## Hf8C5N3 in R-3m, neutral vacant N site (Va_N), vs. pure elements, 32 atoms/cell
hybrid DFT (HSE06) results
remark: doubtful: it includes the strain energy of another functional's geometry
formation energy: 3.57 eV

## Co13V3 in Amm2, neutral vacant Co site (Va_Co) (site 7 of 7), V-rich case, periodic cell with 32 atoms
DFT (r2SCAN) results
remark: doubtful: it includes the strain energy of another functional's geometry
formation energy: 1.53 eV

## TaTi3C2N2 in R-3m, neutral vacant Ta site (Va_Ta), vs. pure elements, 32 atoms/cell
mBEEF results
remark: doubtful: it includes the strain energy of another functional's geometry
formation energy: 5.08 eV

## Al5InP3Sb3 in P3m1, neutral P-on-Al antisite defect (P_Al) (site 4 of 5), vs. pure elements, 48 atoms/cell
hybrid DFT (HSE06) results
remark: doubtful: it includes the strain energy of another functional's geometry
formation energy: 2.46 eV